Simulation summary

With HSE06, we obtain for the (110) surface of Cu3AsSe4 [Pmn21] (10.1 Å film) a mean density of states in a window of roughly ±0.2 eV centred on E_F of 0.368 states/eV per atom. With PBEsol, we obtain for the (11-20) surface of Ti2V2C3N [R-3m] (7.4 Å film) a mean density of states in a window of roughly ±0.2 eV centred on E_F of 0.482 states/eV per atom. Calculations on Hf5Zn [P4/mmm, #123] with r²SCAN-L yield a mean density of states in a window of roughly ±0.2 eV centred on E_F of 1.119 states/eV per atom. Calculations on the Ag2ZnF5 (001) surface [Cmcm, #63] (5.3 Å thick film) with r²SCAN+D3(BJ) yield a mean density of states in a window of roughly ±0.2 eV centred on E_F of 0.613 states/eV per atom. Calculations on CaMgAgGa [F-43m, #216] with vdW-DF3-opt2 yield a mean density of states in a window of roughly ±0.2 eV centred on E_F of 0.486 states/eV per atom and a mean Fermi velocity ⟨v_F⟩ of 7.383 10⁵ m/s. With HISS, we obtain for a (100)-oriented film of ZrPd2Al5 (roughly 10 angstroms thick, using the ordered phase's crystallographic axes, outermost aluminum atoms replaced by gallium) a mean density of states in a window of roughly ±0.2 eV centred on E_F of 0.275 states/eV per atom. With r2SCAN, we obtain for NdCoGe2 [Cmcm, #63] a mean density of states in a window of roughly ±0.2 eV centred on E_F of 0.786 states/eV per atom, a spin polarisation of the electronic states near the Fermi level of 29.05 % and a largest atomic spin magnetic moment of 2.824 Bohr magnetons. With PBEsol, we obtain for Pt3Ag5 [P4/mmm, #123] a mean density of states in a window of roughly ±0.2 eV centred on E_F of 0.741 states/eV per atom, a G_H of 45.29 GPa, a VRH Young's modulus of 124.3 GPa, a single-crystal elastic constant C11 of 255.5 GPa, a single-crystal elastic constant C12 of 100.9 GPa and a single-crystal elastic constant C13 of 137.8 GPa. With r²SCAN+D3(BJ)+SOC, we obtain for the (010) surface of HfNb2Sn [P21/m] (7.2 Å film) a mean density of states in a window of roughly ±0.2 eV centred on E_F of 1.149 states/eV per atom. Calculations on the HfTi4C5 (110) surface [I4/m, #87] (9.8 Å thick film) with r²SCAN+D3(BJ)+SOC yield a mean density of states in a window of roughly ±0.2 eV centred on E_F of 0.139 states/eV per atom. With vdW-DF-cx, we obtain for LaPdGeN [P4/nmm, #129] a mean density of states in a window of roughly ±0.2 eV centred on E_F of 0.403 states/eV per atom. Calculations on the ScMn4P2 (001) surface [P42/mnm, #136] (9.1 Å thick film) with PBEsol (remark: doubtful) yield a mean density of states in a window of roughly ±0.2 eV centred on E_F of 0.853 states/eV per atom.